Computed values

With DD-PBE0 on HSE06 geometries, we obtain for Mn on Sn's site in rutile SnO2 (P42/mnm) (charge +1, spin 2, about C2v symmetry, nucleus: Sn with 6 O at 2.02 to 2.25 Å, 3.94 Å from the atom with the most spin, mean of 2 alike) (remark: the isotropic part lacks core polarization) an isotropic ¹¹⁹Sn hyperfine coupling a of 21.0 MHz and an axial ¹¹⁹Sn hyperfine coupling b (A∥ = a + 2b) of 0.96 MHz.